Crystal, Symmetry, Case, Theory, Result
Zr3CdO, Cmcm, (130) surface, r2SCAN meta-GGA, electron work function 3.70 eV
monoclinic CsRb5BaSi8O20, "Cm, monoclinic", -, r2SCAN meta-GGA, mean atomic volume 16.8 Å³ per atom
PaRu3B, Pm-3m, (210) surface, r2SCAN meta-GGA, electron work function 3.62 eV
rhombohedral Ba3BiFeTi3O12, "R3m, rhombohedral", -, "PBEsol+U, for one domain at 0 K", absolute c-axis piezoelectric strain coefficient d_33 11.1 pC/N
cubic Sr4Bi3I, "Pm-3m, cubic", -, r2SCAN+rVV10, calculated density 5.89 g/cc; atomization energy per atom 3.24 eV atom⁻¹; density of states at the Fermi energy 0.658 per eV per atom
Y3MnNi8, R3m, -, r2SCAN meta-GGA, net spin moment 0.45 μ_B/atom
orthorhombic TlCuHfS3, "Pnma, orthorhombic", (102) surface plane, r2SCAN meta-GGA, E_surf 0.37 J m-2
cubic NiCuBe6, "Fm-3m, cubic", -, r2SCAN meta-GGA, mean atomic volume 8.6 Å³ per atom
hexagonal Ag3Au2Sb, "P-62m, hexagonal", (11-20) surface plane, r2SCAN+rVV10, E_surf 0.92 J m-2
Li3Sr2NbP4, P-3m1, "temperature: 900, bands: hse06, doping: 19", "Boltzmann transport at a constant relaxation time (r2SCAN's bands fitted to HSE06's, with spin-orbit coupling)", "thermopower at n = 10¹⁹ cm⁻³ and T = 900 K within the constant scattering time approximation -394 μV/K; m*_cond (10¹⁹ electrons/cm³, 900 K) 0.52 m_e; n-type complexity factor N_v*K* at 900 K and n = 10¹⁹ cm⁻³ 1.6; (S²σ)_max for electron doping (CRTA, τ = 10 fs, T = 900 K) 29.2 μW/(cm K²); maximum n-type power factor along the best axis at 900 K (τ = 10 fs) 35.7 μW/(cm K²); n-type power factor anisotropy at 900 K (best-axis peak over worst-axis value at the same doping) 1.4"
cubic Cs2In2O3, "P2_13, cubic", -, r2SCAN meta-GGA, high-frequency dielectric constant ε_∞ 4.39
tetragonal Cd2AuGaTe4, "I-42m, tetragonal", -, HSE06+D3, mean atomic volume 30.9 Å³ per atom
trigonal Ta3BC2, "P-3m1, trigonal", -, r2SCAN meta-GGA, mean atomic volume 11.4 Å³ per atom
rhombohedral BiCrO3, "R3c, rhombohedral", wavelength: 193, HSE06 hybrid DFT, "n(193 nm, HSE06) 3.12; Δn at 193 nm (HSE06 bands) 0.113"
Hf2C, R-3m, (10-14) surface, r2SCAN+D4, E_surf 2.07 J m-2
orthorhombic Ti7Ta, "Amm2, orthorhombic", -, r2SCAN meta-GGA, mean atomic volume 17.4 Å³ per atom